Calculated properties

formula  space group  system  functional  remark  mean electron effective mass [electron masses]
Li2PbMgP2O8  P-3  -1.6% uniaxial strain along [11-20]  PBE  doubtful  1.97
AsGa2BN4  Pm  constrained to the InGa2BN4 lattice  LAK  doubtful: this method may have relaxed the cell to another structure than the given one  0.41
ScInC3N6  R3c  -  r2SCAN  -  1.06
InGaSSe  Pm  +0.75% strain applied along the [100] axis  PBE+D3(BJ)  -  0.12